First-principles data

Within DFT (r2SCAN), Ca2GeTe4 (P21/m) is found to have a density of 4.783 g/cm³, a mean distance to the nearest neighbour of 2.760 Å, a lattice constant a of 7.370 Å, a lattice constant b of 7.670 Å, a lattice constant c of 8.505 Å and a β of the conventional cell of 106.7 °.
orthorhombic RuSi₂ (Immm, no. 71) was studied in DFT (r2SCAN), where its density equals 6.236 g/cm³, its mean distance to the nearest neighbour equals 2.431 Å, its lattice constant a equals 3.057 Å, its lattice constant b equals 4.399 Å, its lattice constant c equals 6.226 Å and its mean distance from the Ru site to its 8 nearest neighbours equals 2.474 Å.
Within rVV10, monoclinic C₃H₉IGe (P2₁/m, no. 11) is found to have a density of 2.278 g/cm³, a mean distance to the nearest neighbour of 1.269 Å, a lattice constant a of 6.558 Å, a lattice constant b of 8.118 Å, a lattice constant c of 6.741 Å and a β of the conventional cell of 96.34 °.
CrFe4Rh (F-43m) (+1.5% biaxial strain in the (001) plane) was studied in DFT-PBEsol (remark: doubtful), where its density equals 8.942 g/cm³, its mean distance to the nearest neighbour equals 2.429 Å, its shortest distance from Cr to its first shell of neighbours equals 2.679 Å, its longest distance from Cr to its first shell of neighbours equals 2.837 Å and its strain normal to the (001) plane equals -1.107 %.
Within DFT-PBEsol, VMnCoPd (Pmmm) (remark: doubtful) is found to have a density of 9.292 g/cm³, a mean distance to the nearest neighbour of 2.566 Å, a lattice constant a of 3.583 Å, a lattice constant b of 3.675 Å, a lattice constant c of 3.681 Å and a mean distance from the Pd site to its 12 nearest neighbours of 2.579 Å.
tetragonal W₇Ni (I4/mmm, no. 139) was studied in DFT (r2SCAN), where its density equals 18.09 g/cm³, its mean distance to the nearest neighbour equals 2.710 Å, its lattice constant a equals 4.455 Å, its lattice constant c equals 12.45 Å and its mean distance from the W site to its first shell of neighbours equals 2.882 Å.
PuZn2 (Fd-3m) was studied in DFT-PBEsol, where its density equals 11.66 g/cm³, its mean distance to the nearest neighbour equals 2.816 Å, its lattice constant a equals 7.531 Å and its mean distance from the Zn site to its 6 nearest neighbours equals 2.662 Å. When it is measured, the density is 10.54 g/cm³ (Cu2Mg type, from X-ray cell) and a = 7.76 Å (Cu2Mg type, Pu-rich).
Within DFT (r2SCAN), trigonal HgCd₃S₃Te (P3m1, no. 156) is found to have a density of 5.663 g/cm³, a mean distance to the nearest neighbour of 2.590 Å, a lattice constant a of 4.290 Å, a lattice constant c of 14.01 Å and a mean distance from the Cd site to its 4 nearest neighbours of 2.645 Å.
monoclinic Mg₂CdZnS₄ (Cm, no. 8) was studied in DFT (r2SCAN), where its density equals 3.281 g/cm³, its mean distance to the nearest neighbour equals 2.404 Å, its lattice constant a equals 13.19 Å, its lattice constant b equals 3.979 Å, its lattice constant c equals 6.943 Å and its β of the conventional cell equals 99.87 °.
monoclinic Mn₂IrO₄ (P2/m, no. 10) was studied in DFT (r2SCAN), where its density equals 7.800 g/cm³ and its mean distance to the nearest neighbour equals 2.054 Å.
Within DFT (r2SCAN), body-centered cubic Pb (-0.5% uniaxial strain along [001]) is found to have a density of 11.07 g/cm³, a mean distance to the nearest neighbour of 3.431 Å, a shortest distance from Pb to its first shell of neighbours of 3.431 Å, a longest distance from Pb to its first shell of neighbours of 3.431 Å and a mean transverse strain of 0.360 %. Measurements on unstrained Pb (Fm-3m) find a density of 11.36 g/cm³ (293 K, rolled).
monoclinic CuMoO₄ (C2/c, no. 15) was studied in DFT (r2SCAN), where its density equals 5.331 g/cm³, its mean distance to the nearest neighbour equals 1.832 Å, its lattice constant a equals 10.53 Å, its lattice constant b equals 6.188 Å, its lattice constant c equals 4.682 Å and its β of the conventional cell equals 114.2 °.
Within HSE06+D3, Kr (R-3m) is found to have a density of 2.496 g/cm³, a mean distance to the nearest neighbour of 4.287 Å, a lattice constant a of 4.288 Å, a lattice constant c of 31.51 Å and a shortest distance from Kr to another atom of 4.286 Å. As measured, Kr (fcc, Fm-3m) has a density of 2.826 g/cm³ (solid).
AgYF4 (P4/mmm) was studied in hybrid DFT (HSE06), where its density equals 5.211 g/cm³, its mean distance to the nearest neighbour equals 2.334 Å, its lattice constant a equals 3.828 Å, its lattice constant c equals 5.933 Å and its mean distance from the Y site to its 8 nearest neighbours equals 2.287 Å.
Within DFT (r2SCAN), Ti2InC (R3m) is found to have a density of 6.147 g/cm³, a mean distance to the nearest neighbour of 2.346 Å, a lattice constant a of 3.126 Å, a lattice constant c of 21.31 Å and a mean distance from the In site to its 13 nearest neighbours of 3.118 Å. As measured, Ti2InC (P63/mmc) has a density of 6.2 g/cm³ (theoretical density from lattice parameters).
Within hybrid DFT (HSE06), tetragonal Cs₂TeCl₂Br₄ (I4/mmm, no. 139) is found to have a density of 3.839 g/cm³, a mean distance to the nearest neighbour of 2.918 Å, a lattice constant a of 7.817 Å, a lattice constant c of 11.10 Å and a mean distance from the Te site to its 6 nearest neighbours of 2.649 Å.
Within DFT (r2SCAN), tetragonal WMn₄ (I4/m, no. 87) is found to have a density of 10.99 g/cm³, a mean distance to the nearest neighbour of 2.487 Å, a lattice constant a of 6.248 Å, a lattice constant c of 3.125 Å and a mean distance from the Mn site to its 14 nearest neighbours of 2.681 Å.
Within DFT (r2SCAN), Cu (+3% uniaxial strain along [001]) is found to have a density of 9.140 g/cm³, a mean distance to the nearest neighbour of 2.502 Å, a shortest distance from Cu to its first shell of neighbours of 2.502 Å, a longest distance from Cu to its first shell of neighbours of 2.555 Å and a mean transverse strain of -1.169 %. Experiment gives unstrained Cu (cubic, Fm-3m) a density of 8.93 g/cm³ (298 K).
Within DFT-PBEsol, hexagonal ZrSiC₂ (P6₃mc, no. 186) is found to have a density of 4.531 g/cm³, a mean distance to the nearest neighbour of 1.971 Å, a lattice constant a of 3.286 Å, a lattice constant c of 11.23 Å and a mean distance from the Zr site to its 4 nearest neighbours of 2.143 Å.
ZnTe (R3m) was studied in hybrid DFT (HSE06), where its density equals 5.521 g/cm³, its mean distance to the nearest neighbour equals 2.660 Å, its lattice constant a equals 4.339 Å, its lattice constant c equals 32.04 Å and its mean distance from the Zn site to its 4 nearest neighbours equals 2.661 Å. Experiment gives ZnTe (sphalerite, F-43m) a density of 5.668 g/cm³.
Within DFT (r2SCAN), tetragonal RbAuF₄ (P4/mmm, no. 123) is found to have a density of 5.153 g/cm³, a mean distance to the nearest neighbour of 2.240 Å, a lattice constant a of 4.258 Å, a lattice constant c of 6.371 Å and a mean distance from the Rb site to its 8 nearest neighbours of 3.243 Å. As measured, RbAuF4 (KBrF4 type, I4/mcm) has a density of 5.25 g/cm³ (powder, X-ray density).
tetragonal La (I4/mmm, no. 139) was studied in DFT-PBEsol, where its density equals 6.816 g/cm³, its lattice constant a equals 3.649 Å and its mean distance from the La site to its 12 nearest neighbours equals 3.631 Å. When La (P63/mmc) is measured, the density is 6146 kg/m³ (293 K).
K3Na6SbAs2O12 (I222) was studied in hybrid DFT (HSE06), where its density equals 3.152 g/cm³, its mean distance to the nearest neighbour equals 2.022 Å, its lattice constant a equals 5.763 Å, its lattice constant b equals 7.596 Å, its lattice constant c equals 17.30 Å and its mean distance from the K site to its first shell of neighbours equals 2.887 Å.
Within hybrid DFT (HSE06), Zn3HgCd6S2Te8 (P1) is found to have a density of 5.753 g/cm³, a mean distance to the nearest neighbour of 2.622 Å, a lattice constant a of 7.698 Å, a lattice constant b of 7.700 Å, a lattice constant c of 11.77 Å and a mean distance from the Hg site to its first shell of neighbours of 2.616 Å.